First-principles data

[HSE] RbGe3As3 in Cmc21: calculated minimum vertical gap between the valence and conduction bands = 1.58 eV
[HSE] BeN2Na4 in R-3m, #166: calculated minimum vertical gap between the valence and conduction bands = 1.34 eV
[HSE] NaHTe in P21/m: calculated minimum vertical gap between the valence and conduction bands = 3.02 eV
[HSE] AgCs2I in Fm-3m, #225: calculated minimum vertical gap between the valence and conduction bands = 2.57 eV
[HSE] AgBi2CsS4 in Cmc21, #36: calculated minimum vertical gap between the valence and conduction bands = 1.54 eV
[HSE] CsCu2I2Br in Cmcm: calculated minimum vertical gap between the valence and conduction bands = 3.47 eV
[HSE] BiCl6Y in P-3, #147: calculated minimum vertical gap between the valence and conduction bands = 4.77 eV
[HSE] O3SbTa in I-4, #82: calculated minimum vertical gap between the valence and conduction bands = 1.58 eV